Crystal, System, Theory, Remark, net Si deposition per ALD cycle at 400 °C [atoms/nm²], net Ti deposition per ALD cycle at 400 °C [atoms/nm²]
"thermal (non-plasma) ALD of TiSi2 on the Si/Ti-terminated C54-TiSi2(131) surface (lattice axes a < b < c), TiI4 first, then Si2H6", "doses: 10 Pa for 2 s then 100 Pa for 10 s, with 5 s purges", a mean-field microkinetic model on r2SCAN+rVV10//rev-vdW-DF2 (worse than guessing on published processes), "this model missed its lab check; some by-products' volatility is assumed; saturation is unsure, as dense layers rebuild the surface; self-limited growth", 2.7, 1.3